Calculated properties

orthorhombic La3Mg4Ni4 (Immm) | r2SCAN | principal EFG component Vzz at the Mg site: 0.83 ×10²¹ V/m² | η of the EFG at Mg: 0.84 | abs(CQ) for Mg: 3.99 MHz | highest pure quadrupole resonance frequency of magnesium: 1.08 MHz
La3Bi2S (P-3m1) | r2SCAN+rVV10 | principal EFG component Vzz at the Bi site: 2.69 ×10²¹ V/m² | η of the EFG at Bi: 0.00 | abs(CQ) for Bi: 27.4 MHz | highest pure quadrupole resonance frequency of bismuth: 4.57 MHz | principal EFG component Vzz at the S site: -1.63 ×10²¹ V/m² | η of the EFG at S: 0.00
monoclinic Sc3PSe2 (C2/m) | r2SCAN | principal EFG component Vzz at the P site: -0.05 ×10²¹ V/m² | η of the EFG at P: 0.63
cubic ordered Ti3In0.5Ga0.5 (Pm-3) | r2SCAN | principal EFG component Vzz at the Ti site: 2.88 ×10²¹ V/m² | η of the EFG at Ti: 0.01 | abs(CQ) for Ti: 17.2 MHz | highest pure quadrupole resonance frequency of titanium: 3.69 MHz | principal EFG component Vzz at the In site: 0.15 ×10²¹ V/m² | η of the EFG at In: 0.62
cubic MoMn4Ru (F-43m) | r2SCAN | principal EFG component Vzz at the Mo site: -3.24 ×10²¹ V/m² | η of the EFG at Mo: 0.08 | abs(CQ) for Mo: 1.73 MHz | highest pure quadrupole resonance frequency of molybdenum: 0.517 MHz | principal EFG component Vzz at the Mn site: 0.95 ×10²¹ V/m² | η of the EFG at Mn: 0.94
Ti3RhC2 (P63/mmc) | r2SCAN | principal EFG component Vzz at the Rh site: 14.7 ×10²¹ V/m² | η of the EFG at Rh: 0.00 | principal EFG component Vzz at the C site: 0.31 ×10²¹ V/m² | η of the EFG at C: 0.00
CrNbMoO6 (C2/c) | r2SCAN+U | principal EFG component Vzz at the Cr site: -0.36 ×10²¹ V/m² | η of the EFG at Cr: 0.77 | abs(CQ) for Cr: 1.30 MHz | highest pure quadrupole resonance frequency of chromium: 0.711 MHz | principal EFG component Vzz at the Nb site: 4.00 ×10²¹ V/m² | η of the EFG at Nb: 0.29
monoclinic KRhHfS3 (P2_1/m) | r2SCAN | principal EFG component Vzz at the Hf site: -5.65 ×10²¹ V/m² | η of the EFG at Hf: 0.84 | abs(CQ) for Hf: 460 MHz | highest pure quadrupole resonance frequency of hafnium: 91.1 MHz
tetragonal CaMn4Ge6 (I-42m) | r2SCAN | principal EFG component Vzz at the Ca site: 1.83 ×10²¹ V/m² | η of the EFG at Ca: 0.29 | abs(CQ) for Ca: 1.81 MHz | highest pure quadrupole resonance frequency of calcium: 0.384 MHz | principal EFG component Vzz at the Mn site: -5.27 ×10²¹ V/m² | η of the EFG at Mn: 0.67
CsK3Cu2P2 (Pm) | r2SCAN+rVV10 | principal EFG component Vzz at the Cs site: -8.94 ×10²¹ V/m² | η of the EFG at Cs: 0.33 | abs(CQ) for Cs: 0.741 MHz | highest pure quadrupole resonance frequency of cesium: 0.157 MHz | principal EFG component Vzz at the Cu site: -10.5 ×10²¹ V/m² | η of the EFG at Cu: 0.01
rhombohedral Li3SrCrN3 (R-3) | r2SCAN | principal EFG component Vzz at the Li site: -0.11 ×10²¹ V/m² | η of the EFG at Li: 0.82 | abs(CQ) for Li: 0.106 MHz | highest pure quadrupole resonance frequency of lithium: 0.059 MHz | principal EFG component Vzz at the Sr site: -5.84 ×10²¹ V/m² | η of the EFG at Sr: 0.01
tetragonal Ba4SnBi (I4_1/amd) | r2SCAN | principal EFG component Vzz at the Ba site: -2.27 ×10²¹ V/m² | η of the EFG at Ba: 0.70 | abs(CQ) for Ba: 13.0 MHz | highest pure quadrupole resonance frequency of barium: 6.99 MHz | principal EFG component Vzz at the Sn site: 0.30 ×10²¹ V/m² | η of the EFG at Sn: 0.00
Ni8ZnGe2 (C2/m) | r2SCAN | principal EFG component Vzz at the Zn site: -1.94 ×10²¹ V/m² | η of the EFG at Zn: 0.20 | abs(CQ) for Zn: 5.73 MHz | highest pure quadrupole resonance frequency of zinc: 1.71 MHz | principal EFG component Vzz at the Ge site: 6.26 ×10²¹ V/m² | η of the EFG at Ge: 0.76
tetragonal HfTaSi (I4/mmm) | r2SCAN | principal EFG component Vzz at the Hf site: -19.3 ×10²¹ V/m² | η of the EFG at Hf: 0.00 | abs(CQ) for Hf: 1574 MHz | highest pure quadrupole resonance frequency of hafnium: 337 MHz | principal EFG component Vzz at the Ta site: -6.94 ×10²¹ V/m² | η of the EFG at Ta: 0.69
Y2MnIr3P4 (P-4m2) | r2SCAN | principal EFG component Vzz at the Y site: 1.00 ×10²¹ V/m² | η of the EFG at Y: 0.46 | principal EFG component Vzz at the Mn site: 0.35 ×10²¹ V/m² | η of the EFG at Mn: 0.58 | abs(CQ) for Mn: 2.79 MHz | highest pure quadrupole resonance frequency of manganese: 0.790 MHz
MgCr2O4 (Cmcm) | r2SCAN+U | principal EFG component Vzz at the Mg site: 2.33 ×10²¹ V/m² | η of the EFG at Mg: 0.31 | abs(CQ) for Mg: 11.2 MHz | highest pure quadrupole resonance frequency of magnesium: 3.30 MHz | principal EFG component Vzz at the Cr site: -3.57 ×10²¹ V/m² | η of the EFG at Cr: 0.09
orthorhombic NaPdPu2S4 (Cmcm) | r2SCAN | principal EFG component Vzz at the Na site: 0.32 ×10²¹ V/m² | η of the EFG at Na: 0.37 | abs(CQ) for Na: 0.798 MHz | highest pure quadrupole resonance frequency of sodium: 0.408 MHz
trigonal ZrAgB (P-3m1) | r2SCAN | principal EFG component Vzz at the B site: -0.17 ×10²¹ V/m² | η of the EFG at B: 0.00 | abs(CQ) for B: 0.163 MHz | highest pure quadrupole resonance frequency of boron: 0.081 MHz
orthorhombic K3TlTe2 (Ibam) | r2SCAN+rVV10 | principal EFG component Vzz at the Tl site: -6.27 ×10²¹ V/m² | η of the EFG at Tl: 0.38 | principal EFG component Vzz at the Te site: 10.3 ×10²¹ V/m² | η of the EFG at Te: 0.79
monoclinic Ba2Sr2Ga3 (C2/m) | r2SCAN | principal EFG component Vzz at the Ba site: 7.97 ×10²¹ V/m² | η of the EFG at Ba: 0.58 | abs(CQ) for Ba: 45.5 MHz | highest pure quadrupole resonance frequency of barium: 24.0 MHz | principal EFG component Vzz at the Sr site: 1.97 ×10²¹ V/m² | η of the EFG at Sr: 0.83
YScCr2O6 (R3) | r2SCAN+U | principal EFG component Vzz at the Y site: 11.4 ×10²¹ V/m² | η of the EFG at Y: 0.00 | principal EFG component Vzz at the Sc site: 3.57 ×10²¹ V/m² | η of the EFG at Sc: 0.00 | abs(CQ) for Sc: 19.0 MHz | highest pure quadrupole resonance frequency of scandium: 4.07 MHz
trigonal GdAg2InO4 (P-3m1) | r2SCAN | principal EFG component Vzz at the Ag site: -20.2 ×10²¹ V/m² | η of the EFG at Ag: 0.00 | principal EFG component Vzz at the Gd site: 16.3 ×10²¹ V/m² | η of the EFG at Gd: 0.00 | abs(CQ) for Gd: 501 MHz | highest pure quadrupole resonance frequency of gadolinium: 250 MHz
orthorhombic Ba3AlF9 (Pnma) | r2SCAN | principal EFG component Vzz at the Al site: 0.059 ×10²¹ V/m² | η of the EFG at Al: 0.10 | abs(CQ) for Al: 0.210 MHz | highest pure quadrupole resonance frequency of aluminum: 0.063 MHz
triclinic NaTlS2O7 (P-1) | r2SCAN | principal EFG component Vzz at the Na site: -1.10 ×10²¹ V/m² | η of the EFG at Na: 0.88 | abs(CQ) for Na: 2.77 MHz | highest pure quadrupole resonance frequency of sodium: 1.55 MHz | principal EFG component Vzz at the Tl site: -5.38 ×10²¹ V/m² | η of the EFG at Tl: 0.25